First-principles data

Crystal  Theory  E_form [eV atom⁻¹]
double perovskite barium zinc tungstate  vdW-DF-cx  -2.62